First-principles data

We ran r²SCAN-D4//ωB97X-D3(BJ) on gaseous TiHCl3 (name: trichlorohydridotitanium) (remark: not checked against measurements) and found that its VIE is 11.38 eV, its IE_ad (rearranged cation structure) is 9.29 eV, its VEA is 1.68 eV, its EA_ad is 2.20 eV and its E(neutral) − E(anion) at the anion's equilibrium geometry is 2.54 eV. When the formation of WH(OH)F4 from WOF4 and H2 via gas-phase addition is calculated with ωB97M-V//ωB97X-D3(BJ) (remark: not checked against measurements), the activation enthalpy at 298 K relative to the separated reactants on the singlet surface is 194.4 kJ/mol. When wz-Al0.67Sc0.33N with a cation-site B concentration of 16.7% ((0001) film at -2% biaxial strain, one quasi-random Al24Sc16B8N48 cell) is calculated with r²SCAN (remark: not checked against measurements), the a lattice parameter is 3.156 angstrom and the unit-cell dimension along the c axis is 4.970 angstrom. We ran r²SCAN on Ti on Ga's site in beta-Ga2O3 (space group C2/m) (on the 4i site with 6 O neighbours at a mean 2.00 Å) and found that its number of singly occupied orbitals in the +1 charge state is 0.0 and its number of singly occupied orbitals in the 0 charge state is 1. We ran LDA on r²SCAN+rVV10 geometries on a free-standing (100) film of 8 cation layers cut from tetragonal (P42/nmc) Hf0.5Zr0.5O2 (indexed on a 3.6 × 3.6 × 5.2 Å cell, Hf and Zr in alternate planes, with 4 H2O taken up on each face per 37 Å² cell) (remark: the same calculation in r2SCAN+rVV10 missed its lab check) and found that its surface energy per unit area (mean of both faces, relative to the crystal and free H2O at 0 K) is -0.93 J m⁻². We ran HSE06 ΔSCF on r²SCAN+rVV10 geometries on an F atom (bonded to Si of the surface) of reacted HF (split into F (on Si) and H (on N)) on clean (0001) surface of β-Si3N4 (coverage 0.67 per nm²) (remark: its lab check passed, but had no case like this; the surface is metastable, as it has a lower form; other products may be lower) and found that its F 1s BE (vs. E_vac of the adsorbate-free surface, one-point calibration to experiment) is 691.53 eV. When a Ga atom (neighbours O at 1.79, 1.83, 1.91 and 1.91 Å; nearest metal Ga at 2.99 Å; 2.95 Å from the defect) at interstitial H (charge 0; as H on metal; nearest metals Zn at 1.9 Å, Ga at 2.2 Å, Ga at 2.8 Å, Ga at 2.9 Å and Ga at 3.0 Å) in a-Ga-Zn-O (cation ratio Ga:Zn = 5:1) is calculated with HSE06 on r²SCAN geometries (remark: a learned potential made the glass; this method's Ga and In couplings were 30 to 70% too small in two measured radicals; the isotropic part lacks core polarization; this form is never the stable one in HSE06), the isotropic hyperfine coupling a_iso of gallium-69 is -16.9 MHz, the smallest-magnitude principal value of the ⁶⁹Ga hyperfine tensor is -16.3 MHz, the principal ⁶⁹Ga hyperfine coupling constant of intermediate magnitude is -17.0 MHz and the principal ⁶⁹Ga hyperfine coupling constant of largest magnitude is -17.4 MHz. When (CH3)3CN adsorbed on Mo(110) precovered with 10.7 O per nm² (1.12 nm² cell) is calculated with optB88-vdW//rev-vdW-DF2 (remark: the same calculation in rev-vdW-DF2 missed its lab check on clean surfaces; the layer has a lower arrangement that the search missed), the E_form (ref. CH4(g), NH3(g), H2(g)) is 0.68 eV and the adsorption energy penalty vs. the clean surface (positive = weaker binding) is 0.10 eV. When gaseous N2F2⁺ (doublet, cation of: difluorodiazene) is calculated with ωB97X-D3(BJ), the zero point energy (ZPE) is 0.338 eV. When CH4/Si(110):H, with each top-layer Si bonded to a single H (coverage 0.80 per nm², intact) is calculated with r²SCAN+rVV10, the q_ads (Bader, net) is -0.01 e and the change in vacuum level on adsorption is -0.02 eV. We ran r²SCAN on L10 TiAl (remark: not checked against measurements) and found that its percentage Ti s character of the projected density of states at the Fermi level is 4 %, its Ti p contribution to the projected density of states at the Fermi level is 1 %, its Ti d-orbital share of the PDOS at E_F is 81 %, its percentage Al s character of the projected density of states at the Fermi level is 1 %, its Al p contribution to the projected density of states at the Fermi level is 11 % and its Al d-orbital share of the PDOS at E_F is 1 %. We ran harmonic transition-state theory on RPBE//rev-vdW-DF2 on the reaction NH3* + F* → NH2* + HF* on Ru(0001) (remark: a lower minimum lies just before the saddle) and found that its log₁₀(k_1/s⁻¹), forward step, per site with θ = 1 for each adsorbed reactant, T = 200 °C is 4.3, its log₁₀(k_1/s⁻¹), forward step, per site with θ = 1 for each adsorbed reactant, T = 300 °C is 5.7 and its log₁₀(k_1/s⁻¹), forward step, per site with θ = 1 for each adsorbed reactant, T = 400 °C is 6.6.